First-principles data

cubic diamond (carbon), defect pair of a substitutional beryllium atom and interstitial carbon (Be<sub>C</sub>–C<sub>i</sub>), charge -1, spin 1/2, about C1 symmetry, nucleus: C with 4 C at 1.48 to 1.56 Å, 2.05 Å from the atom with the most spin by hybrid DFT (HSE06) (remark: this charge is never the stable one) -> ¹³C hyperfine tensor eigenvalue with the smallest absolute value 46.7 MHz, ¹³C hyperfine tensor eigenvalue with the second-largest absolute value 47.5 MHz, largest-magnitude principal component of the carbon-13 HFC tensor 58.0 MHz, core-polarization contribution to the ¹³C isotropic hyperfine coupling constant -1.72 MHz
3C-SiC (space group F-43m), B on C's site next to a vacancy of C, 3C polytype, charge 0, spin 1/2, about Cs symmetry, nucleus: C with 4 Si at 1.86 to 1.90 Å, 4.83 Å from the atom with the most spin, mean of 2 alike by hybrid DFT (HSE06) -> ¹³C hyperfine tensor eigenvalue with the smallest absolute value 16.5 MHz, ¹³C hyperfine tensor eigenvalue with the second-largest absolute value 16.7 MHz, largest-magnitude principal component of the carbon-13 HFC tensor 27.0 MHz, core-polarization contribution to the ¹³C isotropic hyperfine coupling constant -3.19 MHz